When MgF2 (P42/mnm) (rutile-type structure, in shear on (001) along [010], other stresses relaxed) is calculated with r²SCAN, the normal strain ε_n across the shear plane at γ = 1.4% is 0.0 %, the normal strain ε_n across the shear plane at γ = 3.5% is 0.0 %, the normal strain ε_n across the shear plane at γ = 7% is -0.1 %, the normal strain ε_n across the shear plane at γ = 10.5% is -0.2 %, the normal strain ε_n across the shear plane at γ = 14% is -0.3 % and the normal strain ε_n across the shear plane at γ = 17.5% is -0.5 %.
We ran HISS on a near-interface V_S–N defect in an a-Al2O3/ML MoS2 stack (1L-MoS2 side of interface 1, defect-interface separation 1.5 Å) (remark: one site in one model; a broken-symmetry spin state; not checked against measurements) and found that its energy required to remove the N atom to a free neutral atom at fixed defect charge -1 is 5.72 eV.
When the reaction Al(N(CH3)2)Cl2* → AlCl2* + N(CH3)2* on Al/Cu-terminated θ-CuAl2(101) is calculated with harmonic transition-state theory on optB88-vdW//rev-vdW-DF2 (remark: the same calculation in rev-vdW-DF2 missed its lab check on barriers), the base-10 logarithm of the forward reaction rate constant in s⁻¹ at 200 °C is 6.8, the base-10 logarithm of the forward reaction rate constant in s⁻¹ at 300 °C is 7.9, the base-10 logarithm of the forward reaction rate constant in s⁻¹ at 400 °C is 8.8, the log10 k_b (s⁻¹ per site, unit coverages) at 300 °C is 11.9 and the log10 of the reaction probability per gas-surface collision at 300 °C is 0.0.
When the reaction H(g) → H(surface) on bare Co(0001) following hydrogen adsorption, 1.6 × 10¹⁴ cm⁻² H added (surface unit cell of 0.63 nm²) is calculated with RPBE//r²SCAN+rVV10 (remark: r2SCAN+rVV10 missed its lab check; its electronic state is in doubt), the avg. reaction energy, zero to current coverage is -2.68 eV.
We ran HSE06 on F on O's site next to Lu on Hf's site in monoclinic HfO2 (P21/c) (on the O site with 3 Hf neighbours at a mean 2.08 Å, net spin 1 μB at charge +1 and 0 μB at charge 0) (remark: the host also self-traps holes; such energies were too low in their lab check) and found that its vertical photoionization energy for hole emission from charge state +1 is 1.55 eV.
We ran LAK on r²SCAN geometries on ZnO:Nb (P6_3mc, N_Nb = 5.9×10²⁰ cm⁻³, substitutional on 1.39% of the Zn sublattice) (periodic charge-neutral dopants, lattice of the undoped crystal from r2SCAN, site point group m, no spin-orbit coupling) (remark: not checked against measurements; another form is close in energy, and other methods may prefer it) and found that its rms electron–impurity matrix element times supercell volume at momentum transfer 0.40 Å⁻¹, 0.54 eV from the band edge is 48 eV Å³.
When the surface reaction WOCl4_ad → WOCl3_ad + Cl_ad on Si-terminated WSi2(112) (tetragonal phase) in the presence of 12.1 coadsorbed O per nm² (1.24 nm² surface supercell) is calculated with r²SCAN+rVV10//rev-vdW-DF2 (remark: this method puts whole depositions too far uphill; the surface itself rearranges; it may split as it lands; the layer rearranges into a higher form than its reference, and a lower one may exist; an adsorbed state may be short-lived; may include a further rebuilding of the surface), the reaction energy relative to isolated adsorbed species, without coadsorbate interactions is 0.07 eV.
When an O atom (bonded to 3 In and 1 Ga; 2.96 Å from the defect) at an O vacancy holding one H (charge +1; as H on metal; the missing O was bonded to 4 In; nearest metals In at 2.0 Å, In at 2.2 Å, In at 2.3 Å, In at 2.6 Å and In at 3.6 Å) in amorphous In-Ga oxide (In:Ga = 2:1) is calculated with LAK on r²SCAN geometries (remark: such values missed their lab check; a learned potential made the glass), the C_Q (e²qQ/h) of ¹⁷O is 1.99 MHz.
We ran HSE06 on a near-interface O vacancy complexed with 2 F atoms at Si4O5N2/Si(001) (4.7 Å deep in a-Si4O5N2, measured from interface 1) (remark: one site in one model; the defect moves or rebonds away from this site; its rebonding leaves an atom further out short of a bond; its depth differs with its charge; not checked against measurements) and found that its binding energy (positive if bound) relative to 2 separate atoms of interstitial F 4.7 Å into the amorphous Si4O5N2 (Fermi level at the VBM of Si) is 6.23 eV.
When an O atom (bonded to 3 Ga; 2.95 Å from the defect) at an O vacancy holding one H (charge +1; as H on metal; the missing O was bonded to 3 Ga; nearest metals Ga at 1.7 Å, Ga at 2.1 Å, Ga at 2.3 Å, Ga at 3.3 Å and Ga at 3.3 Å) in amorphous Ga2O3 is calculated with r²SCAN (remark: such values missed their lab check; a learned potential made the glass), the C_Q (e²qQ/h) of ¹⁷O is 5.98 MHz and the asymmetry parameter η of the electric field gradient tensor is 0.15.
We ran LAK on r²SCAN geometries on an In atom (bonded to 6 O; 3.71 Å from the defect) at an O vacancy with one H 2.3 Å away (charge +1; as H on metal; the missing O was bonded to 1 In, 1 Ga and 2 Zn; the metals nearest to the vacant site are Ga at 2.0 Å, Zn at 2.2 Å, Zn at 2.4 Å, In at 3.0 Å and Ga at 3.1 Å) in InGaZnO4 (amorphous) (remark: such values missed their lab check, which had only other elements; a learned potential made the glass) and found that its ¹¹⁵In quadrupolar coupling constant C_Q is -152 MHz.
When a C atom (bonded to 4 Si at 1.84 to 1.89 Å; 1.9 Å from the defect's centre; 0.3 Å into the 4H-SiC from the interface) at a Si dangling bond (backed by three C) (charge 0; spin moment 1 μB; 0.3 Å into the 4H-SiC from the interface) in a stack of 4H-SiC(1-100) with an overlayer of SiO2 is calculated with r²SCAN ΔSCF on HSE06 geometries (remark: atoms' shifts narrowly missed their lab check; one small model of the interface; the mean of any spin-split line), the C 1s chemical shift relative to the same atom in the absence of the defect is 0.01 eV.
We ran HISS on Ni on Al's site in alpha-Al2O3 (R-3c) (net spin 1 μB at charge 0 and 2 μB at charge -1) (remark: such values missed their lab check) and found that its relaxation energy in charge state 0, from the equilibrium geometry of charge state -1 is 1.38 eV, its Huang–Rhys factor in charge state 0, starting from the geometry of charge state -1 is 19, its ħω_eff, charge state q = 0, along the 0/-1 configuration coordinate is 66 meV, its relaxation energy in charge state -1, from the equilibrium geometry of charge state 0 is 1.53 eV, its Huang–Rhys factor in charge state -1, starting from the geometry of charge state 0 is 21 and its ħω_eff, charge state q = -1, along the 0/-1 configuration coordinate is 64 meV.
We ran harmonic transition-state theory on RPBE//rev-vdW-DF2 on the reaction HfCp2Cl2* + SiI3* → HfCp2Cl* + SiClI3* on Si-terminated HfSi(210) (axes b < c < a) (remark: an adsorbate has partly split; only an estimate, as no saddle converged) and found that its log10 of the forward rate constant in s⁻¹ at 200 °C, per site at unit coverages is -5.3, its log10 of the forward rate constant in s⁻¹ at 300 °C, per site at unit coverages is -2.1 and its log10 of the forward rate constant in s⁻¹ at 400 °C, per site at unit coverages is 0.1.
When an O atom (bonded to 2 In and 1 Ga; 2.71 Å from the defect) at an O vacancy holding two H (charge +2; as one H on metal and a hydroxyl; the missing O was bonded to 4 In; nearest metals In at 2.1 Å, In at 2.3 Å, In at 2.5 Å, In at 2.6 Å and Ga at 3.3 Å) in amorphous mixed oxide of indium, gallium and zinc in the atomic proportions 4:1:1 is calculated with HSE06 on r²SCAN geometries (remark: such values missed their lab check; a learned potential made the glass), the C_Q (e²qQ/h) of ¹⁷O is 5.14 MHz.
When an ordered monolayer of the thiol C10H5F17S (R-SH → RS* + ½ H2, R = 1H,1H,2H,2H-perfluorodecyl) on bare Ir(111) surface (3.14 molecules/nm², 2 per cell) is calculated with BEEF-vdW on rev-vdW-DF2 geometries (remark: not checked against measurements; a thicker slab probably binds a little more strongly), the SAM formation energy per molecule vs the unfunctionalized surface and gas-phase precursor (negative if exothermic) is -2.18 eV.